Computed values

compound; space group; system; method; result
Zr8Rh2FeNi; P4212; -2.25% (001) biaxial strain, out-of-plane dimension fixed; r2SCAN; "average nearest-neighbour interatomic distance 2.707 angstrom; minimum first-shell distance around Rh 2.699 angstrom; longest Rh–X distance (X = first-shell neighbor) 2.880 angstrom"
RbAgBr3; I4/m; +3% [100] uniaxial strain, lateral dimensions fixed; PBEsol; "average nearest-neighbour interatomic distance 2.806 angstrom; minimum first-shell distance around Rb 3.673 angstrom; longest Rb–X distance (X = first-shell neighbor) 3.911 angstrom"